Computed values

crystal & system & functional & remark & d_min(Ru–Ru) [Å] & length of the longest ruthenium–ruthenium bond [Å] & substrate–adsorbate bond distance d(Ru–Cl) [Å] \\
\hline
0.25 ML O(hcp)/Ru(0001)-(2×2) & surface Ru atom (bonded to 9 Ru, and to Cl of the adsorbate; 1.2 Å below the adsorbate-free surface's top heavy atom) beside intact adsorbed HCl, adsorbed at an areal density of 0.99/nm² & r2SCAN+rVV10 & at best metastable, as a reacted form is lower & 2.58 & 2.72 & 2.56 \\